Q: What does PBEsol give for tetragonal MnCo₃Al₄(110) [P4/mmm, #123] (thickness t = 6.0 Å)?
A: The calculated band gap Eg is 0.0 eV.

Q: What does LDA give for orthorhombic ordered Li₄OBr₁.₅Cl₀.₅ [Amm2, #38]?
A: The V/N is 14 A^3/atom.

Task: estimate the r2SCAN+D3(BJ) result for rhombohedral As₃Se₂SCl₃ [R3, #146].
Answer: hole effective mass (harmonic mean over directions) 0.889 mₑ, highest Γ-point phonon frequency of the simulation cell 314.7 cm-1 and alloy formation enthalpy from the P3m1 parent compounds AsSeCl and AsSCl 0.381 meV atom⁻¹

Task: estimate the r²SCAN result for hexagonal Y₆FeSn₂(101̄0) [P6̄2m, #189] (thickness t = 7.0 Å).
Answer: N(E) within ~0.2 eV of EF 0.763 states/eV per atom, DOS spin polarization near EF 7.45 % and maximum spin magnetic moment on a single atom 2.405 Bohr magnetons

Q: What does r²SCAN give for tetragonal Mg₂Pd(100) [I4/mcm, #140] (thickness t = 9.5 Å)?
A: The electron work function is 3.4 eV.

Task: estimate the PBEsol result for monoclinic Sr₂PtZn(100) [P2₁/m, #11] (thickness t = 11.5 Å) (remark: doubtful).
Answer: N(E) within ~0.2 eV of EF 0.484 states/eV per atom

Q: What does MACE-MPA-0 (machine-learned potential) give for the (101) surface of FeRh3Al2 [P4/mmm] (11.2 Å film)?
A: The surface energy γ is 2.4 J/m².

Task: estimate the r²SCAN result for the point defect Ga_Si in trigonal Al₅Si [P31m, #157] (1 of 12 replaced) (remark: doubtful: the k-mesh, or the interpolation on it, may be too coarse).
Answer: length of lattice vector a 4.891 Å, c-axis length 4.530 Å and mean distance between the dopant and its 12 nearest neighbours 2.840 Å